Simulation summary

Q: What does r²SCAN give for the (100) facet of Al<sub>2</sub>Mn<sub>3</sub>Ge (Cmmm, orthorhombic)?
A: The surface energy per unit area is 1.39 J m-2.

Q: What does r2SCAN+rVV10 give for the (11-20) facet of CdSbAs (P3m1, trigonal)?
A: The surface energy per unit area is 0.41 J m-2.